Computed values

- Ta10Mo7S2 (I4/mmm, #139): r2SCAN+rVV10 mass per unit volume 13.42 g/cm^3, E_hull (compound itself excluded from the hull) 27 meV/atom, cohesive energy 7.28 eV atom⁻¹, N(EF) 0.59 per eV per atom
- PdPt5 (P4/mmm): r²SCAN (remark: the magnetic order is undecided) site magnetic moment (max.) 0.27 μB, saturation magnetisation μ_0M_s 0.18 T, absolute spin polarisation at the Fermi level 15 %, energy advantage of parallel spin alignment over the best alternative arrangement 1 meV per magnetic atom
- Ir6Zn (I4/mmm, #139): r²SCAN mass per unit volume 20.48 g/cm^3, E_hull (compound itself excluded from the hull) 28 meV/atom, cohesive energy 6.36 eV atom⁻¹, N(EF) 0.75 per eV per atom
- NbSbO5 (Cc, #9): GGA-PBEsol bulk elastic modulus 124 GPa
- K2Ti2O5 (C2/m, #12): r²SCAN rigidity modulus 33 GPa, Young's modulus (Y) 86 GPa
- Ba4Lu3HO7I2 (P21, #4): r²SCAN theoretical Eg 3.56 eV
- PdTa2O7 (C2/c, #15): r²SCAN rigidity modulus 87 GPa, Young's modulus (Y) 219 GPa
- Mg5O4Te (Cmcm), (041) surface: r²SCAN specific surface energy 0.65 J m⁻²
- Ti5Os2O2 (I4/mmm): r²SCAN net spin moment 0.00 μB/atom
- MgBe2S3 (Cc, #9), phosphorus-on-sulfur substitution (P_{S}): the study of a defect (r2SCAN, against HSE06's band edges) energy of formation of the defect with the Fermi energy at the gap centre, in the growth limit that favours it 1.15 eV
- NaSr5GeSe5 (Cm, #8): HSE theoretical smallest direct gap 1.94 eV, theoretical band gap with SOC 1.91 eV
- BiMg6RhSn10O30 (Cm): HSE theoretical band gap with SOC 1.79 eV, mass per unit volume 5.69 g/cm^3, E_hull (compound itself excluded from the hull) 67 meV/atom
- ordered SrHf0.5Zr0.5O3 (P21/c, #14): r²SCAN E_f -3.62 eV atom⁻¹
- ScInSe2 (P63/mmc, #194): r2SCAN+rVV10 theoretical smallest direct gap 1.03 eV
- Ag3F2 (Im-3m): HSE theoretical Eg 0.00 eV
- YIn3O6 (Ia-3, #206): HSE net spin moment 0.00 μB/atom